Relaxed structures from a DFT study of Ta on Si's site at the Si core of the Lomer edge dislocation in SiC (F-43m)

They can include metastable forms and reference structures, such as a clean host or a free molecule. Learned potentials proposed many of the starting structures, and made any amorphous part.

The defect in the dipole's cell (C280Si279Ta, net moment 1 μB), relaxed in r2SCAN:
560
Lattice="15.3561 -15.482 -1.5404 15.3562 15.482 1.5401 0 0 12.3218" pbc="T T T"
Si 15.303 -13.823 0
C 13.91 -12.652 0
C 16.958 -12.726 0
Si 15.743 -9.396 0
Si 18.818 -9.439 -0.002
Si 12.735 -9.319 0
Si 9.728 -9.207 0
C 14.274 -8.264 0
C 17.309 -8.303 0
C 20.419 -8.339 -0.006
C 8.187 -8.194 0
C 11.269 -8.206 0
Si 6.649 -5.161 0
Si 9.727 -5.161 0
Si 12.737 -5.072 0
Si 15.736 -4.99 0
Si 18.822 -4.947 -0.001
Si 21.966 -4.879 -0.001
Si 25.118 -4.878 -0.001
C 8.188 -4.175 0
C 5.178 -4.058 0
C 11.198 -4.058 0
C 14.168 -3.909 -0.001
C 17.218 -3.861 0
C 20.341 -3.792 0
C 26.746 -3.79 0
C 23.543 -3.693 0
Si 7.037 -1.04 -0.002
Si 9.34 -1.04 -0.002
Si 4.162 -0.687 -0.004
Si 12.218 -0.688 -0.004
Si 1.115 -0.587 0
Si 15.262 -0.588 -0.001
Si 18.361 -0.519 0
Si 28.726 -0.517 0
Si 21.552 -0.367 0
Si 25.533 -0.366 0
C 15.06 -14.908 1.541
Si 14.065 -11.564 1.541
Si 17.103 -11.633 1.541
C 18.731 -10.559 1.541
C 15.653 -10.488 1.541
C 12.672 -10.373 1.541
Si 8.187 -7.182 1.541
Si 11.272 -7.186 1.541
Si 14.287 -7.195 1.541
Si 17.323 -7.19 1.541
Si 20.43 -7.191 1.541
Si 23.542 -7.197 1.54
C 6.641 -6.174 1.541
C 9.734 -6.175 1.541
C 12.777 -6.117 1.541
C 15.788 -6.083 1.541
C 18.865 -6.073 1.541
C 21.988 -6.035 1.54
Si 8.189 -3.174 1.54
Si 5.25 -3.017 1.54
Si 11.129 -3.018 1.54
Si 14.051 -2.827 1.54
Si 17.103 -2.76 1.541
Si 20.258 -2.666 1.541
Si 26.827 -2.666 1.54
Si 23.541 -2.535 1.541
C 6.772 -2.047 1.54
C 9.606 -2.047 1.539
C 3.924 -1.763 1.539
C 12.455 -1.765 1.538
C 15.473 -1.675 1.54
C 18.566 -1.614 1.541
C 28.524 -1.612 1.54
C 21.775 -1.482 1.541
C 25.313 -1.481 1.54
Si 6.177 1.401 1.53
Si 10.213 1.394 1.53
Si 3.026 1.589 1.539
Si 13.353 1.587 1.538
Si 16.428 1.657 1.54
Si 19.441 1.756 1.54
Si 27.644 1.757 1.54
Si 22.254 2.084 1.541
Si 24.831 2.085 1.54
C 8.169 2.309 1.476
C 4.761 2.652 1.54
C 11.617 2.653 1.538
C 14.774 2.756 1.54
C 17.82 2.829 1.54
C 20.702 3.048 1.541
C 26.384 3.049 1.54
C 23.543 3.322 1.541
Si 6.599 5.975 1.521
Si 9.774 5.976 1.52
Si 12.913 6.042 1.537
Si 15.988 6.085 1.54
Si 18.995 6.162 1.54
Si 22.002 6.275 1.541
C 8.187 7.112 1.541
C 11.311 7.143 1.533
C 14.421 7.18 1.54
C 17.457 7.219 1.54
C 20.461 7.276 1.541
Si 18.995 10.41 1.54
Si 12.909 10.536 1.539
Si 15.997 10.492 1.54
C 14.514 11.622 1.54
C 17.565 11.574 1.54
Si 15.303 -13.823 3.081
C 13.91 -12.652 3.081
C 16.958 -12.726 3.081
Si 15.742 -9.396 3.081
Si 18.818 -9.439 3.083
Si 12.735 -9.319 3.081
Si 9.728 -9.207 3.081
C 14.274 -8.263 3.081
C 17.309 -8.303 3.081
C 20.419 -8.339 3.087
C 8.187 -8.193 3.081
C 11.269 -8.206 3.081
Si 6.649 -5.161 3.081
Si 9.727 -5.161 3.081
Si 12.737 -5.072 3.081
Si 15.736 -4.99 3.081
Si 18.822 -4.947 3.082
Si 21.966 -4.879 3.082
Si 25.118 -4.878 3.081
C 8.188 -4.174 3.081
C 5.178 -4.057 3.081
C 11.198 -4.058 3.081
C 14.169 -3.909 3.081
C 17.218 -3.862 3.081
C 20.341 -3.792 3.081
C 26.746 -3.79 3.081
C 23.543 -3.693 3.081
Si 7.037 -1.042 3.081
Si 9.341 -1.044 3.081
Si 4.159 -0.69 3.081
Si 12.224 -0.693 3.08
Si 1.114 -0.588 3.081
Si 15.265 -0.59 3.081
Si 18.362 -0.52 3.081
Si 28.726 -0.518 3.081
Si 21.552 -0.367 3.081
Si 25.533 -0.366 3.081
C 5.88 0.365 3.082
C 10.505 0.359 3.079
C 2.788 0.51 3.081
C 13.592 0.508 3.08
C 16.674 0.573 3.08
C 19.765 0.672 3.081
C 27.323 0.673 3.081
C 22.725 1.068 3.081
C 24.361 1.068 3.081
Ta 8.193 3.589 3.077
Si 4.852 3.758 3.082
Si 11.527 3.759 3.079
Si 14.629 3.849 3.08
Si 17.665 3.916 3.08
Si 20.611 4.099 3.081
Si 26.475 4.1 3.081
Si 23.543 4.287 3.081
C 6.494 4.837 3.082
C 9.885 4.839 3.079
C 13.001 4.924 3.08
C 16.078 4.994 3.08
C 19.058 5.109 3.081
C 22.014 5.27 3.081
C 25.072 5.27 3.081
Si 11.3 8.29 3.08
Si 14.408 8.292 3.08
Si 17.445 8.287 3.081
Si 20.459 8.296 3.081
C 9.743 9.448 3.08
C 12.866 9.41 3.08
C 15.944 9.401 3.081
C 18.954 9.365 3.081
Si 14.63 12.723 3.08
Si 17.684 12.656 3.08
C 16.262 13.809 3.08
C 15.061 -14.907 4.621
Si 14.07 -11.564 4.621
Si 17.116 -11.632 4.622
C 18.755 -10.56 4.621
C 15.661 -10.489 4.621
C 12.675 -10.374 4.621
Si 8.187 -7.182 4.621
Si 11.272 -7.186 4.621
Si 14.287 -7.195 4.621
Si 17.324 -7.19 4.623
Si 20.429 -7.191 4.627
Si 23.542 -7.198 4.624
C 6.641 -6.174 4.621
C 9.734 -6.175 4.621
C 12.777 -6.118 4.621
C 15.788 -6.083 4.622
C 18.865 -6.072 4.624
C 21.988 -6.035 4.622
Si 8.189 -3.175 4.622
Si 5.25 -3.017 4.622
Si 11.129 -3.018 4.622
Si 14.051 -2.827 4.622
Si 17.103 -2.76 4.622
Si 20.258 -2.665 4.622
Si 26.827 -2.666 4.621
Si 23.541 -2.535 4.621
C 6.772 -2.047 4.622
C 9.606 -2.047 4.622
C 3.924 -1.763 4.623
C 12.455 -1.765 4.623
C 15.473 -1.674 4.622
C 18.566 -1.614 4.621
C 28.524 -1.612 4.621
C 21.775 -1.481 4.621
C 25.313 -1.48 4.621
Si 6.18 1.405 4.633
Si 10.217 1.391 4.629
Si 3.026 1.59 4.623
Si 13.354 1.586 4.622
Si 16.428 1.657 4.621
Si 19.441 1.756 4.621
Si 27.644 1.757 4.621
Si 22.254 2.084 4.621
Si 24.831 2.085 4.621
C 4.76 2.652 4.623
C 11.617 2.653 4.62
C 14.775 2.756 4.62
C 17.82 2.829 4.621
C 20.702 3.048 4.621
C 26.384 3.049 4.621
C 23.543 3.322 4.621
Si 6.598 5.975 4.64
Si 9.774 5.975 4.639
Si 12.913 6.042 4.623
Si 15.988 6.085 4.621
Si 18.995 6.162 4.621
Si 22.002 6.275 4.621
C 8.187 7.112 4.62
C 11.311 7.143 4.627
C 14.421 7.18 4.621
C 17.457 7.219 4.621
C 20.461 7.276 4.621
Si 18.995 10.41 4.621
Si 12.909 10.535 4.622
Si 15.997 10.492 4.621
C 14.514 11.622 4.621
C 17.564 11.574 4.621
C 8.15 2.313 4.682
Si 15.308 -13.821 6.161
C 13.913 -12.652 6.161
C 16.964 -12.725 6.161
Si 15.746 -9.396 6.162
Si 18.826 -9.44 6.162
Si 12.736 -9.319 6.161
Si 9.728 -9.207 6.161
C 20.43 -8.351 6.162
C 14.276 -8.264 6.161
C 17.313 -8.305 6.161
C 8.187 -8.194 6.161
C 11.269 -8.207 6.161
Si 6.649 -5.161 6.162
Si 9.727 -5.161 6.162
Si 12.737 -5.072 6.162
Si 15.736 -4.99 6.162
Si 18.822 -4.947 6.163
Si 21.966 -4.879 6.162
Si 25.118 -4.878 6.162
C 8.188 -4.175 6.162
C 5.178 -4.058 6.162
C 11.198 -4.058 6.162
C 14.168 -3.909 6.162
C 17.218 -3.861 6.162
C 20.341 -3.791 6.162
C 26.746 -3.79 6.161
C 23.543 -3.692 6.162
Si 7.036 -1.04 6.163
Si 9.34 -1.04 6.163
Si 4.162 -0.687 6.166
Si 12.219 -0.689 6.166
Si 1.116 -0.586 6.162
Si 15.262 -0.588 6.162
Si 18.361 -0.519 6.162
Si 28.726 -0.517 6.161
Si 21.552 -0.367 6.162
Si 25.533 -0.366 6.161
C 5.876 0.363 6.17
C 10.501 0.362 6.171
C 2.789 0.51 6.163
C 13.589 0.51 6.162
C 16.672 0.574 6.161
C 19.764 0.672 6.161
C 27.323 0.673 6.161
C 22.725 1.068 6.162
C 24.361 1.069 6.161
Si 8.178 3.592 6.185
Si 4.895 3.762 6.165
Si 11.477 3.762 6.164
Si 14.614 3.849 6.161
Si 17.66 3.916 6.161
Si 20.609 4.099 6.161
Si 26.476 4.1 6.161
Si 23.542 4.287 6.161
C 6.588 4.787 6.162
C 9.78 4.782 6.157
C 12.974 4.922 6.16
C 16.069 4.994 6.161
C 19.054 5.108 6.161
C 22.013 5.27 6.161
C 25.072 5.27 6.161
Si 11.3 8.29 6.167
Si 14.407 8.292 6.162
Si 17.444 8.287 6.162
Si 20.459 8.296 6.161
C 9.743 9.448 6.162
C 12.866 9.411 6.163
C 15.943 9.401 6.162
C 18.954 9.365 6.161
Si 14.63 12.723 6.162
Si 17.684 12.656 6.162
C 16.262 13.809 6.162
C 15.063 -14.907 7.701
Si 14.071 -11.564 7.702
Si 17.119 -11.631 7.701
C 18.758 -10.561 7.702
C 15.662 -10.489 7.702
C 12.676 -10.374 7.701
Si 8.187 -7.183 7.701
Si 11.273 -7.186 7.701
Si 14.288 -7.195 7.702
Si 17.326 -7.191 7.702
Si 20.433 -7.197 7.702
Si 23.542 -7.201 7.701
C 6.64 -6.175 7.702
C 9.734 -6.175 7.701
C 12.778 -6.118 7.702
C 15.789 -6.084 7.702
C 18.867 -6.075 7.702
C 21.988 -6.036 7.701
Si 8.189 -3.174 7.702
Si 5.25 -3.017 7.702
Si 11.128 -3.018 7.702
Si 14.049 -2.826 7.703
Si 17.101 -2.759 7.702
Si 20.258 -2.665 7.702
Si 26.827 -2.665 7.701
Si 23.541 -2.534 7.702
C 6.771 -2.048 7.702
C 9.606 -2.048 7.702
C 3.924 -1.763 7.704
C 12.453 -1.764 7.704
C 15.471 -1.673 7.702
C 18.565 -1.614 7.702
C 28.525 -1.612 7.701
C 21.775 -1.481 7.702
C 25.313 -1.48 7.702
Si 6.223 1.432 7.703
Si 10.155 1.432 7.704
Si 3.039 1.595 7.702
Si 13.337 1.594 7.701
Si 16.422 1.659 7.702
Si 19.439 1.756 7.702
Si 27.646 1.758 7.701
Si 22.254 2.084 7.702
Si 24.831 2.085 7.702
C 8.186 2.41 7.707
C 4.774 2.655 7.702
C 11.6 2.656 7.7
C 14.766 2.757 7.701
C 17.817 2.83 7.701
C 20.701 3.048 7.702
C 26.385 3.049 7.701
C 23.543 3.322 7.702
Si 9.753 5.95 7.705
Si 6.618 5.952 7.706
Si 12.904 6.04 7.702
Si 15.984 6.085 7.701
Si 18.993 6.162 7.702
Si 22.002 6.275 7.702
C 8.186 7.111 7.701
C 11.299 7.131 7.701
C 14.417 7.178 7.701
C 17.454 7.218 7.701
C 20.46 7.276 7.702
Si 18.995 10.41 7.702
Si 12.908 10.536 7.703
Si 15.996 10.492 7.702
C 14.514 11.622 7.702
C 17.564 11.574 7.702
Si 15.308 -13.821 9.241
C 13.913 -12.652 9.242
C 16.964 -12.725 9.242
Si 15.746 -9.396 9.241
Si 18.826 -9.441 9.241
Si 12.736 -9.319 9.242
Si 9.728 -9.207 9.242
C 20.43 -8.351 9.241
C 14.276 -8.264 9.242
C 17.313 -8.305 9.242
C 8.187 -8.194 9.242
C 11.269 -8.207 9.242
Si 6.649 -5.162 9.242
Si 9.727 -5.161 9.242
Si 12.737 -5.072 9.242
Si 15.736 -4.99 9.242
Si 18.822 -4.947 9.24
Si 21.966 -4.879 9.241
Si 25.118 -4.878 9.24
C 8.188 -4.176 9.242
C 5.178 -4.058 9.242
C 11.198 -4.059 9.242
C 14.169 -3.91 9.242
C 17.218 -3.861 9.241
C 20.341 -3.791 9.241
C 26.746 -3.79 9.241
C 23.543 -3.692 9.241
Si 7.038 -1.039 9.242
Si 9.339 -1.038 9.241
Si 4.171 -0.681 9.242
Si 12.208 -0.681 9.241
Si 1.119 -0.585 9.242
Si 15.258 -0.586 9.242
Si 18.359 -0.519 9.242
Si 28.728 -0.517 9.241
Si 21.551 -0.367 9.242
Si 25.534 -0.366 9.242
C 5.893 0.375 9.242
C 10.484 0.375 9.241
C 2.794 0.513 9.242
C 13.582 0.513 9.241
C 16.669 0.575 9.241
C 19.763 0.672 9.242
C 27.324 0.673 9.242
C 22.724 1.068 9.242
C 24.361 1.069 9.242
Si 8.187 3.588 9.241
Si 4.903 3.764 9.242
Si 11.472 3.764 9.241
Si 14.611 3.85 9.241
Si 17.658 3.917 9.241
Si 20.608 4.099 9.242
Si 26.477 4.1 9.242
Si 23.542 4.287 9.242
C 6.593 4.784 9.242
C 9.778 4.784 9.241
C 12.972 4.922 9.241
C 16.067 4.993 9.241
C 19.054 5.108 9.242
C 22.013 5.27 9.242
C 25.073 5.27 9.242
Si 11.295 8.283 9.241
Si 14.405 8.29 9.241
Si 17.443 8.286 9.242
Si 20.458 8.295 9.242
C 9.742 9.447 9.241
C 12.863 9.408 9.241
C 15.942 9.399 9.241
C 18.953 9.365 9.242
Si 14.631 12.724 9.242
Si 17.685 12.657 9.243
C 16.263 13.81 9.242
C 15.061 -14.908 10.781
Si 14.07 -11.564 10.782
Si 17.116 -11.632 10.781
C 18.755 -10.56 10.783
C 15.661 -10.489 10.782
C 12.675 -10.374 10.782
Si 8.187 -7.183 10.782
Si 11.272 -7.186 10.782
Si 14.287 -7.195 10.782
Si 17.324 -7.19 10.781
Si 20.429 -7.191 10.776
Si 23.542 -7.198 10.778
C 6.641 -6.175 10.782
C 9.734 -6.175 10.782
C 12.777 -6.118 10.782
C 15.788 -6.083 10.782
C 18.865 -6.072 10.78
C 21.988 -6.035 10.781
Si 8.189 -3.174 10.781
Si 5.25 -3.018 10.781
Si 11.128 -3.018 10.781
Si 14.049 -2.826 10.781
Si 17.101 -2.759 10.782
Si 20.258 -2.665 10.782
Si 26.827 -2.665 10.781
Si 23.541 -2.535 10.782
C 6.771 -2.048 10.781
C 9.606 -2.048 10.781
C 3.924 -1.763 10.78
C 12.453 -1.764 10.779
C 15.471 -1.674 10.781
C 18.565 -1.614 10.782
C 28.525 -1.612 10.781
C 21.775 -1.481 10.782
C 25.313 -1.48 10.782
Si 6.223 1.433 10.779
Si 10.156 1.432 10.778
Si 3.039 1.595 10.781
Si 13.337 1.594 10.781
Si 16.422 1.659 10.782
Si 19.439 1.756 10.782
Si 27.646 1.758 10.782
Si 22.254 2.084 10.782
Si 24.831 2.085 10.782
C 8.185 2.411 10.774
C 4.774 2.655 10.782
C 11.601 2.656 10.78
C 14.766 2.757 10.781
C 17.817 2.83 10.781
C 20.701 3.048 10.782
C 26.385 3.049 10.782
C 23.543 3.322 10.782
Si 6.618 5.952 10.777
Si 9.754 5.95 10.777
Si 12.904 6.04 10.78
Si 15.984 6.085 10.781
Si 18.993 6.162 10.782
Si 22.002 6.275 10.782
C 8.187 7.111 10.781
C 11.299 7.131 10.781
C 14.417 7.178 10.781
C 17.454 7.218 10.782
C 20.46 7.276 10.782
Si 18.995 10.41 10.782
Si 12.908 10.536 10.78
Si 15.996 10.492 10.781
C 14.514 11.622 10.781
C 17.564 11.573 10.782
C 5.877 0.363 12.313
C 10.501 0.362 12.312
C 2.789 0.51 12.321
C 13.589 0.51 12.32
C 16.672 0.573 12.321
C 19.764 0.672 12.322
C 27.323 0.673 12.322
C 22.725 1.068 12.322
C 24.361 1.068 12.322
Si 8.182 3.592 12.295
Si 4.896 3.762 12.319
Si 11.478 3.763 12.317
Si 14.614 3.849 12.321
Si 17.66 3.916 12.322
Si 20.609 4.099 12.322
Si 26.476 4.1 12.322
Si 23.542 4.287 12.322
C 6.59 4.786 12.322
C 9.781 4.783 12.323
C 12.974 4.922 12.322
C 16.069 4.994 12.322
C 19.054 5.108 12.322
C 22.013 5.27 12.322
C 25.073 5.27 12.322
Si 11.3 8.29 12.315
Si 14.407 8.292 12.32
Si 17.444 8.286 12.322
Si 20.459 8.296 12.322
C 9.743 9.448 12.321
C 12.866 9.411 12.32
C 15.943 9.4 12.322
C 18.954 9.365 12.322
Si 14.631 12.723 12.321
Si 17.685 12.657 12.321
C 16.263 13.81 12.321
